orthorhombic Zr₃Ni₂Si₃ (space group Cmcm, orthorhombic) by DFT (r2SCAN) -> plasma energy ħω_p 3.13 eV, root-mean-square Fermi velocity 3.68 ×10⁵ m/s, resistivity–mean free path product (ρλ) 19.2 ×10⁻¹⁶ Ω m², lowest free-carrier plasma energy 2.46 eV, highest plasma frequency ωp in any direction 3.44 eV, ρλ product along the best axis 15.7 ×10⁻¹⁶ Ω m²